First-principles data

Al3Ga3P2As2Sb2 (Pc), superlattice with 2/2 periodicity by DFT-PBEsol => formation energy -0.3 eV per atom
SnGe3Te2Se2 (R3m), superlattice with 2/2 periodicity by PET-OMat-S (machine-learned potential) => formation energy -0.2 eV per atom